DFT results

* CdP4 (P21/c): HSE06 with spin-orbit coupling where it matters, at 300 K valence-band DOS effective mass m_d* from HSE06 0.30 mₑ